Calculated properties

With rVV10, we obtain for Cl substituting for Se in MoSSe [P-6m2] (1 in 8) a substitutional energy of 0.32 eV.
With LDA, we obtain for a sheet of BiSb3Se3Te3 [Cm] (1 layer) (remark: doubtful) an ionization energy of 5.04 eV.
With r2SCAN+rVV10, we obtain for a gallium atom occupying a silicon lattice site (Ga(Si)) in β-N4Si3 (1 in 12) (remark: doubtful: the moment doesn't fit the electron count, so bands are partly filled on this k-mesh) a net spin magnetic moment per cell of 0.770 μB and a maximum site-projected spin moment of 0.169 μB.
Calculations on neutral antisite sulfur on the tin sublattice (S(Sn)) (site 3 of 4) in SSe7Sn4 [Pm] (24-atom cell, from the pure elements) with r2SCAN+rVV10 (remark: doubtful: it includes the strain energy of another functional's geometry) yield an E_form of 2.78 eV.
Calculations on the PbSe2Sn(100) surface [P4/nmm] (4.3 Å film) with SCAN yield an electron affinity (EA) of 3.43 eV.
Calculations on GeSi7 [P-43m] with GGA-PBEsol yield a Voigt–Reuss–Hill shear modulus of 59.70 GPa, a Hill Young's modulus EH of 146.9 GPa, an enthalpy of mixing ΔH_mix with respect to pure Fd-3m silicon and Fd-3m germanium of 7.238 meV per atom, an isotropic Poisson ratio (VRH) of 0.230, a Vickers hardness (empirical model) of 9.014 GPa and a polycrystalline longitudinal elastic wave velocity vl of 7.893 km/s.
With WC, we obtain for a (101) film of Co2B (about 8 Å thick) a WF of 4.80 eV.
With GGA-PBEsol, we obtain for AlO6ScY2 [R3] an orientationally averaged electronic relative permittivity εr,∞ of 4.293, a mean long-wavelength refractive index of 2.072 and a birefringence (ne − no) of -0.058.
With GGA-PBEsol, we obtain for a gallium atom occupying a silicon lattice site (Ga(Si)) in CGeSi [C2/m] (12.5% Ga) an electronic density of states near the Fermi level (within about 0.4 eV) of 0.102 states/eV per atom.
With GGA-PBEsol, we obtain for a neutral cadmium vacancy (V(Cd)) in cubic spinel CdIn2O4 (28-atom cell) a mean radial shift ⟨Δr⟩ of the defect's first neighbours (negative if inward) of 0.107 Å and a largest host-atom relaxation distance of 0.114 Å.
With PET-OMat-S (machine-learned potential), we obtain for a neutral nitrogen vacancy (V(N)) (site 3 of 4) in GeN4Si2 [P2_1/m] (28-atom cell, from the pure elements) an E_form of 4.76 eV.
With GGA-PBE, we obtain for a neutral Zn vacancy in Zn2La [Fd-3m] (24-atom cell) an electronic density of states near the Fermi level (within about 0.4 eV) of 0.709 states/eV per atom.
Calculations on the AlAs3GaIn(010) surface [Imm2] (4.1 Å film) with GGA-PBEsol yield an electron affinity (EA) of 3.90 eV.
Calculations on the MoSi6W2(001) surface [C222] (19.8 Å film) with GGA-PBE (remark: doubtful: it includes the strain energy of another functional's geometry) yield a surface formation energy of 2.00 J m-2.
Calculations on a neutral native aluminum interstitial (Al(i)) in Al4As3GaSb2 [Cm] (30-atom cell) with GGA-PBE yield a largest host-atom relaxation distance of 0.144 Å.
With r²SCAN, we obtain for a neutral Ga vacancy (site 2 of 3) in InGaN2 [Cm] (36-atom cell) a mean radial shift ⟨Δr⟩ of the defect's first neighbours (negative if inward) of 0.283 Å and a largest host-atom relaxation distance of 0.336 Å.